When tetragonal rutile stannic oxide (started as Pnnm) is calculated with PBE (remark: doubtful: it includes the strain energy of another functional's geometry), the energy difference ΔE vs. the rutile-type polymorph is -0.01 meV/atom.
We ran PBE+D3 on trigonal GeO2 (germania) [P-3m1] (remark: doubtful: it includes the strain energy of another functional's geometry) and found that its energy difference ΔE vs. the rutile-type polymorph is 137.8 meV/atom.
We ran PBE on cotunnite-type magnesium hydride and found that its energy difference ΔE vs. the rutile-type polymorph is 82.26 meV/atom.
When rutile magnesium fluoride (started as Pnnm) is calculated with TPSS, the energy difference ΔE vs. the rutile-type polymorph is -0.03 meV/atom.
When fluorite titania [Fm-3m] is calculated with rSCAN, the energy difference ΔE vs. the rutile-type polymorph is 263.9 meV/atom.
We ran LDA on modified-fluorite ruthenium(IV) oxide (remark: doubtful: it includes the strain energy of another functional's geometry) and found that its energy difference ΔE vs. the rutile-type polymorph is 28.77 meV/atom.